## Al3Hf (#139), isolated [100] nanowire with a diameter of 1.05 nm, made, tI8 D0₂₂ lattice, 20 atoms per period along the axis, as Al15Hf5
r2SCAN results
remark: partly reconstructed from the ideal cut
DOS at EF: 0.545 states/(eV atom)

## Cu2Al3 (#164), isolated [2-1-10] nanowire with a diameter of 0.56 nm, made, wire stoichiometry Al4Cu3, 7 atoms in the 1D unit cell
RPBE on rescaled r²SCAN geometries results
DOS at EF: 0.277 states/(eV atom)